Simulation summary

At the PBEsol level, NiBa4 in Fdd2 shows a density of states within about 0.2 eV of the Fermi level of 0.871 states/eV per atom.
At the SCAN+rVV10 level, InHgPdPt in Pmmm (at p = 8 GPa) shows a density of states within about 0.2 eV of the Fermi level of 0.398 states/eV per atom and a mean Fermi velocity of 7.240 10⁵ m/s.
According to AM05, Re3TaTi in Fmm2 (at p = 5 GPa) has a density of states within about 0.2 eV of the Fermi level of 0.613 states/eV per atom.
According to r²SCAN, Pb5CoGd in P4/mmm (under biaxial strain of +1% in the (001) plane) has a density of states within about 0.2 eV of the Fermi level of 0.507 states/eV per atom, a spin polarisation near the Fermi level of -28.63 %, a largest spin moment on one atom of 7.147 μB, an energy relative to the unstrained cell of 0.970 meV/atom and a mean in-plane stress, positive in tension of 0.591 GPa.
According to MN12-L, PdTa3 in Cmmm has a density of states within about 0.2 eV of the Fermi level of 0.925 states/eV per atom and a mean Fermi velocity of 4.101 10⁵ m/s.
At the LDA level, NiCrHf2 in P4/mmm shows a density of states within about 0.2 eV of the Fermi level of 1.052 states/eV per atom, a mean Fermi velocity of 3.054 10⁵ m/s, a spin polarisation near the Fermi level of -15.38 % and a largest spin moment on one atom of 0.922 μB.
At the r²SCAN+rVV10 level, CuZn7 in Fmmm shows a density of states within about 0.2 eV of the Fermi level of 0.279 states/eV per atom.
At the PBEsol level, ZnMgSSe in P2/m (at p = 3 GPa) shows a density of states within about 0.2 eV of the Fermi level of 0.169 states/eV per atom.
According to r²SCAN+SOC, In3TiSn2N2 in P3m1 has a density of states within about 0.2 eV of the Fermi level of 0.397 states/eV per atom.
At the LDA level, Sc2InS in P63/mmc shows a density of states within about 0.2 eV of the Fermi level of 0.504 states/eV per atom.
According to PBEsol, Cu3RhNi in Imm2 has a density of states within about 0.2 eV of the Fermi level of 0.998 states/eV per atom.
According to r²SCAN, SnCoSc2 in P4/mmm (remark: doubtful: it relaxed to a cell whose proportions differ from the given one's by over 8%) has a density of states within about 0.2 eV of the Fermi level of 0.327 states/eV per atom, a mean Fermi velocity of 5.144 10⁵ m/s, a spin polarisation near the Fermi level of 32.39 %, a largest spin moment on one atom of 1.714 μB and an orbital moment of the most magnetic element of 0.049 μB.
At the r²SCAN+rVV10 level, HNiTe2 in Pmn2_1 shows a density of states within about 0.2 eV of the Fermi level of 0.293 states/eV per atom.
At the LDA level, Mo3V in Fm-3m shows a density of states within about 0.2 eV of the Fermi level of 0.546 states/eV per atom and a mean Fermi velocity of 6.372 10⁵ m/s.
At the r²SCAN level, VCo5Al2 in R-3m (remark: doubtful) shows a density of states within about 0.2 eV of the Fermi level of 0.663 states/eV per atom, a spin polarisation near the Fermi level of -8.27 % and a largest spin moment on one atom of 2.091 μB.
According to LDA, Al2NbTi3N2 in P3m1 has a density of states within about 0.2 eV of the Fermi level of 0.469 states/eV per atom.
According to WC, V2N in P4_2/mnm has a density of states within about 0.2 eV of the Fermi level of 0.884 states/eV per atom.
According to LDA, Mn4ZnGaC2 in P-6m2 has a density of states within about 0.2 eV of the Fermi level of 0.650 states/eV per atom, a spin polarisation near the Fermi level of -20.50 % and a largest spin moment on one atom of 1.987 μB.
According to LDA, CdCa3O in Pm-3m has a density of states within about 0.2 eV of the Fermi level of 0.649 states/eV per atom.
At the PBEsol level, MnNiSb2 in P-3m1 (remark: not the ground state) shows a density of states within about 0.2 eV of the Fermi level of 0.715 states/eV per atom, a mean Fermi velocity of 4.313 10⁵ m/s, a spin polarisation near the Fermi level of -32.70 %, a shear modulus (Hill average) of 46.74 GPa, a Young's modulus (Hill average) of 121.1 GPa and an elastic constant C11 of 138.5 GPa.
According to LAK, ZrSc2As3 in I4/mmm has a density of states within about 0.2 eV of the Fermi level of 0.274 states/eV per atom.
At the HSEsol level, Ni4Pt3Co in C2/m shows a density of states within about 0.2 eV of the Fermi level of 0.324 states/eV per atom, a spin polarisation near the Fermi level of -24.40 % and a largest spin moment on one atom of 2.220 μB.
At the TPSS level, RhOsSr2O6 in R-3 shows a density of states within about 0.2 eV of the Fermi level of 0.157 states/eV per atom, a spin polarisation near the Fermi level of 36.46 % and a largest spin moment on one atom of 1.786 μB.
According to PBEsol, Ga3Ag4CdSr2 in P-4m2 has a density of states within about 0.2 eV of the Fermi level of 0.510 states/eV per atom.